First-principles data

Formula & Case & Method & Remark & Result \\
\hline
clean (110) facet of W & (cyclopentadienyl)trimethoxohafnium adsorbed on a full inhibitor layer of butanethiol (bound by BuSH → C4H9S* + ½ H2; 6.1 per nm²), less one molecule per cell,, simulation cell cross-section 1.48 nm² & r2SCAN+rVV10 & the reference layer relaxed to a lower form & nearest-neighbor distance from the molecule's O to inhibitor H 2.34 Å; elevation of the precursor's Hf above the highest non-hydrogen atom of the undisturbed layer 2.0 Å; net QTAIM (Bader) charge of the adsorbed species 0.00 e \\
amorphous SiO2 surface bearing 4.1 OH groups per nm² & reaction O-H* + LaCp3 → O-La(C5H5)2* + CpH (LaCp3 = tris(cyclopentadienyl)lanthanum) at a full inhibitor layer of (dimethylamino)trimethylsilane (bound by SiMe3(NMe2) + H* → SiC3H9* + C2H7N; 2.8 per nm²), simulation cell cross-section 1.45 nm² & r2SCAN+rVV10 & a spectator ligand has slipped on or left its metal; one patch of a glass that a learned potential made; the slab has a lower form & atoms-in-molecules (AIM) charge of the reacting O atom at the transition state -1.50 e; atoms-in-molecules (AIM) charge of the reacting H atom at the transition state 0.38 e; atoms-in-molecules (AIM) charge of the reacting La atom at the transition state 1.93 e; atoms-in-molecules (AIM) charge of the reacting C atom at the transition state -0.22 e \\